diffusion Monte Carlo on cohesion (with LDA's fixed nodes, against r²SCAN) run on Li4P2O7 (P-1) finished: ΔE_coh (DMC − DFT) = 0.02 eV per atom